{"compound": "alpha-lithium aluminium oxide", "space_group": "R-3m", "system": "+2.4% biaxial strain in the (0001) plane, other dimensions held", "method": "GGA-PBEsol", "lowest zone-center optical phonon frequency (negative if imaginary) [cm-1]": 225.3, "⟨ε∞⟩": 3.155}
{"compound": "ThOs₂B₂", "space_group": "Fddd", "system": "+1.5% biaxial strain in the (010) plane, other dimensions held", "method": "r²SCAN", "average nearest-neighbor distance ⟨dNN⟩ [angstrom]": 2.275, "smallest first-neighbour distance of boron [angstrom]": 2.124, "distance from B to its farthest first-shell neighbor [angstrom]": 2.180}
{"compound": "Cr2ZrCN2", "space_group": "I4mm", "system": "-2.4% biaxial strain in the (001) plane", "method": "r²SCAN", "atomic volume [Å3/atom]": 10}
{"compound": "ordered Mg₀.₁₂₅Zn₀.₈₇₅O", "space_group": "Pm", "system": "+1.6% uniaxial strain along [010], other dimensions held", "method": "GGA-PBE", "average nearest-neighbor distance ⟨dNN⟩ [angstrom]": 2.006, "smallest first-neighbour distance of magnesium [angstrom]": 1.994, "distance from Mg to its farthest first-shell neighbor [angstrom]": 2.007}
{"compound": "sodium lanthanum titanate (NaLaTi₂O₆)", "space_group": "P4/mmm", "system": "+2% biaxial strain in the (110) plane, other dimensions held", "method": "GGA-PBE", "calculated min. direct gap [eV]": 2.069}
{"compound": "WTe2", "system": "sheet", "method": "r²SCAN", "work function [eV]": 4.6}
{"compound": "ZrSi₂O₆", "space_group": "C2", "method": "GGA-PBE", "harmonic average of the effective mass of holes over crystal directions [m_0]": 4.273}
{"compound": "Pb2HfSnO6", "space_group": "P4/mmm", "method": "GGA-PBEsol", "remark": "doubtful: it includes the strain energy of another functional's geometry", "formation enthalpy [eV per atom]": -2.0}
{"compound": "CoFe", "space_group": "Pm-3m", "system": "+3% uniaxial strain along [111]", "method": "WC", "net magnetic moment μ [μ_B/atom]": 2.3, "experiment": "unstrained CoFe (ordered CsCl type, Pm-3m): saturation moment per atom 2.5 μB (298 K, atomically ordered, approximate value)"}
{"compound": "MgZn₅O₆", "space_group": "R3", "method": "GGA-PBE", "calculated min. direct gap [eV]": 1.361}
{"compound": "dialuminum triselenide (Al₂Se₃)", "space_group": "Cc", "method": "PET-OMat-S+D3(BJ) (machine-learned potential)", "formation enthalpy [eV per atom]": -0.8, "experiment": "formation enthalpy -566.9 kJ/mol (monoclinic, 298.15 K)"}
{"compound": "ordered ZnS₀.₅Se₀.₅", "space_group": "P-4m2", "system": "P-4m2 order with 33% unlike pairs", "method": "MACE-MPA-0+D3(BJ) (machine-learned potential)", "atomic volume [Å3/atom]": 21}
{"compound": "TaSnSi", "space_group": "P3₂12", "method": "GGA-PBE", "density of states N(E) averaged over approximately EF ± 0.2 eV [states/eV per atom]": 0.425}
{"compound": "AlBN₂", "space_group": "Pmc2₁", "system": "+1% uniaxial strain along [100]", "method": "GGA-PBEsol", "CBM effective mass [m_0]": 0.68}
{"compound": "B₃P₂As", "space_group": "I-4m2", "method": "GGA-PBEsol", "CBM effective mass [m_0]": 0.32}
{"compound": "zinc-blende aluminum monophosphide", "method": "MACE-MPA-0 (machine-learned potential)", "atomic volume [Å3/atom]": 21}